formula & system & functional & remark & ¹⁷O quadrupolar coupling constant C_Q [MHz] \\
\hline
low-density a-InGaZnO4 model with ρ = 5.24 g·cm⁻³ & O atom (bonded to 3 In and 1 Zn; 3.31 Å from the defect) at an O vacancy holding two H (charge +2; as one H on metal and a hydroxyl; the missing O was bonded to 1 In, 1 Ga and 1 Zn; nearest metals Ga at 1.6 Å, Zn at 2.0 Å, Zn at 3.0 Å, In at 3.0 Å and In at 3.6 Å) & HSE06 on r2SCAN geometries & such values missed their lab check; a learned potential made the glass & 2.60 \\